Crystal, Space group, Theory, Valence spin splitting [meV], Valence spin splitting coefficient α [eV Å], Conduction spin splitting [meV], Conduction spin splitting coefficient α [eV Å]
Hg2Cd3SeS4, "I-4m2, no. 119", r²SCAN + spin-orbit coupling, 7, 0.44, 0.00, 0.15
Cs2NaCoH6, "P-3m1, no. 164", r²SCAN + spin-orbit coupling, 0.00, 0.00, 0.00, 0.00
Ca2Sb2O6(O2), P-1, r²SCAN + spin-orbit coupling, 0.00, 0.00, 0.00, 0.00
BiSnF7, "P2_1/c, no. 14", r²SCAN + spin-orbit coupling, 0.00, 0.00, 0.00, 0.00